Calculated properties

B2GP-PLYP-D3(BJ)//ωB97X-D3(BJ) gives the gas-phase dissociative ionization e⁻ + c-C4H2F4 → C4H2F3⁺ (SMILES F[C]1C=CC1(F)F) + F + 2 e⁻ (parent molecule: 3,3,4,4-tetrafluorocyclobutene) (remark: this method's mean absolute error is over its lab check's limit) a thermochemical threshold energy at 0 K of 12.67 eV.
PBE0-D3(BJ)//ωB97X-D3(BJ) predicts that the dissociative attachment process e + HfF4(C2H4) → F⁻ + HfF3(C2H4) in the gas phase (remark: not checked against measurements) has a thermochemical threshold energy at 0 K of 2.59 eV.
B2GP-PLYP-D3(BJ)//ωB97X-D3(BJ) gives the gas-phase dissociative ionization e⁻ + Hf(NMe2)2(OMe) → Hf(NMe2)(OMe) + NMe2⁺ + 2 e⁻ (remark: not checked against measurements; a ground state's spin is unsure; the ion is taken intact, though it has a lower isomer) a thermochemical threshold energy at 0 K of 12.56 eV.
B2GP-PLYP-D3(BJ)//ωB97X-D3(BJ) gives the gas-phase dissociative electron attachment e⁻ + PtHMe3 → PtHMe2 + CH3⁻ (remark: not checked against measurements) a thermochemical threshold energy at 0 K of 1.92 eV.